C2H8N4O3 (P21/c) (at 1 GPa) was studied in DSH, where its theoretical bandgap energy equals 9.32 eV.
Ru₄LiGaGe₂ (P4/mmm, No. 123) was studied in PBEsol, where its formation energy equals -0.24 eV atom⁻¹.
Within rVV10, C6H14Fe2N4O4Te2 (P-1) is found to have a formation energy of -0.24 eV atom⁻¹.
Within HISS, Bi₃S₄ (R3̄m, No. 166) ((0001) in-plane biaxial strain of +1.6%, no out-of-plane cell relaxation) is found to have a theoretical bandgap energy of 0.00 eV.
Within r²SCAN, FeMg₆Ge₂ (P6̄2m, No. 189) is found to have an a of 7.851 Å, a c of 3.151 Å, a mass per unit volume of 3.425 g/cm^3, an average nearest-neighbour interatomic distance of 2.799 Å, a shortest Mg–X distance (X in the first shell) of 2.702 Å and a longest Mg–neighbour distance in the first coordination sphere of 3.181 Å.
C11H12FAtN4O3 (P1) was studied in LDA, where its theoretical smallest direct gap equals 2.851 eV.
Cs₂PdSe₂ (Immm, No. 71) was studied in WC, where its electron band mass equals 0.92 m_0.
Within PET-OMat-S (machine-learned potential), MgZrCo₂ (Fm3̄m, No. 225) is found to have a formation energy of -0.19 eV atom⁻¹.
PuGa₃ (Pm3̄m, No. 221) was studied in LDA, where its density of states within about 0.4 eV of the Fermi energy equals 1.070 states/eV per atom.
Within PBEsol, MnSTe (P6̄m2, No. 187) (remark: not the ground state) is found to have a density of states within about 0.2 eV of the Fermi energy of 0.398 states/eV per atom, a spin polarization near the Fermi level of 47.68 % and a maximum spin magnetic moment on a single atom of 3.797 μ_B.
NaC₉H₇O₇ (P1̄, No. 2) ([001] axis strained uniaxially by -1%) was studied in HSE06 (remark: doubtful), where its hole effective mass mh* harmonically averaged over directions equals 2.381 m_0.
Be2Zn5S7 (R3m) was studied in HSE06, where its theoretical bandgap energy equals 3.69 eV.
Within TASK, molybdenum trioxide (MoO₃) (P4̄2₁m, No. 113) is found to have a strong-absorption onset (α = 10 μm⁻¹) of 3.125 eV, a reflectivity R(λ = 589 nm) of 19.34 %, a refractive index n (λ = 589 nm) of 2.570, an extinction coefficient at 589 nm of 0.006, a refractive index n (λ = 193 nm) of 1.356 and an extinction coefficient at 193 nm of 0.995. Experimentally, MoO3 (Pnma) has a refractive index of 2.3.
CuHgInTe3 (Cm) was studied in r²SCAN, where its Hill-averaged shear modulus GH equals 18.41 GPa, its Hill Young's modulus EH equals 48.63 GPa, its Poisson's ratio (Hill) equals 0.321, its aggregate compressional wave velocity VP equals 3.253 km/s, its shear sound speed (polycrystalline) equals 1.671 km/s and its ΘD (elastic) equals 175.5 K.
Within rev-vdW-DF2, NbMo₂Se₄Te₂ (P6̄m2, No. 187) ([112̄0] axis strained uniaxially by +1.6%) is found to have a total magnetic moment per atom of 0.00 Bohr magnetons per atom.
Within PET-OMAD-S+D3(BJ) (machine-learned potential), C7H6FN3O4S2 (P1) (+2.4% biaxial strain in the (001) plane, other dimensions held) is found to have an E_strained − E_unstrained of 1.320 meV atom⁻¹ and a mean in-plane stress (negative in compression) of 0.731 GPa.
Within r²SCAN, MgSc2Ge2 (P4/mbm) (+2.25% shear strain between [001] and [110]) is found to have an average nearest-neighbour interatomic distance of 2.648 Å, a shortest Mg–X distance (X in the first shell) of 2.752 Å and a longest Mg–neighbour distance in the first coordination sphere of 2.752 Å.
Within PBEsol+DMFT, VReFe₄ (F4̄3m, No. 216) (biaxially strained by -2% in the (001) plane) is found to have a largest persistent d-electron local moment in the paramagnet of 0.596 μ_B, a largest equal-time local magnetic moment of any d shell of 1.886 μ_B and a quasi-particle mass in units of the bare band mass of 1.690.
Within optB88-vdW, germanium selenide (GeSe) (P6₃/mmc, No. 194) is found to have a density of states within about 0.2 eV of the Fermi energy of 0.175 states/eV per atom and a ⟨vF⟩ of 4.029 10⁵ m/s.
Within PBEsol, Cu₂NiSn (P4/mmm, No. 123) is found to have a compression modulus of 153 GPa.
Ti₆Ga₂Se (Fm3̄m, No. 225) was studied in r²SCAN (remark: doubtful: the gap is so narrow that the bands may be inverted), where its electron band mass equals 1.01 m_0.
Ca2LuAgTe4 (P2/m) was studied in r²SCAN, where its ⟨dNN⟩ (Lu site, 6-fold coordination) equals 3.052 Å.
Al₂SnI₆ (R3, No. 146) was studied in r2SCAN+D3(BJ), where its formation energy equals -0.84 eV atom⁻¹.
Within PET-OMat-S (machine-learned potential), Nb₃W₂ (C2/m, No. 12) (at the lattice parameters of V₃W₂) is found to have a Hill-averaged shear modulus GH of 107.8 GPa, a Hill Young's modulus EH of 299.5 GPa, a Poisson's ratio (Hill) of 0.390, an aggregate compressional wave velocity VP of 6.346 km/s, a shear sound speed (polycrystalline) of 2.700 km/s and a ΘD (elastic) of 372.4 K.